DFT results

compound & symmetry & case & functional & remark & result \\
\hline
NiPdAg2O4 & P2/m & -1% biaxial strain in the (001) plane & r2SCAN & - & lattice parameter a 6.060 Å; lattice constant b 2.846 Å; unit-cell parameter c 6.325 Å; density 7.440 g/cm3; average distance from each atom to its closest neighbor 1.979 Å; shortest Ag nearest-neighbour distance 2.101 Å \\
Mn2CoIn & F-43m & -1.5% biaxial strain in the (111) plane & r2SCAN & not the ground state & lowest zone-center optical phonon frequency (negative if imaginary) 141.8 cm⁻¹ \\
Li1 Rh2 Ti1 & P4/mmm & - & r2SCAN & - & electron-phonon resistivity at 300 K 6.4 μΩ cm \\
lutetium hafnate & C2/m & on the lattice of La2Hf2O7 & PBEsol & without LO-TO splitting & highest Γ-point phonon frequency 731 cm⁻¹ \\
Ga1 In1 P2 & Cmmm & at 6 GPa & N12 & - & static k value 10.8 \\
Hg1 Se1 Sn3 Te3 & Amm2 & - & MS-PBEl & - & volume 31.1 A^3/atom \\
O1 Se3 Te1 & P1 & - & PBEsol & - & m$_e$* 0.99 m0 \\
ZrNb3C4 & Pm-3m & - & PET-OMAD-S (machine-learned potential) & - & volume 11.4 A^3/atom \\
C2 P1 Ti4 Zn1 & P-6m2 & - & r2SCAN+SOC & - & volume 13.2 A^3/atom \\
Ge1 Nb1 Si1 Ta1 & Pmm2 & - & PBEsol & - & density 9.650 g/cm3; average distance from each atom to its closest neighbor 2.677 Å; lattice parameter a 3.188 Å; lattice constant b 4.055 Å; unit-cell parameter c 4.986 Å; avg. NN distance at the Ta site (12 neighbors) 2.860 Å \\
MgBeGe2P4 & I-4 & +2% biaxial strain in the (110) plane, other dimensions held & PBEsol & - & theoretical bandgap 0.90 eV \\
Cr2 In3 Ni1 O6 & C2/m & - & PET-OMat-S (machine-learned potential) & not the ground state & bulk modulus K 124 GPa \\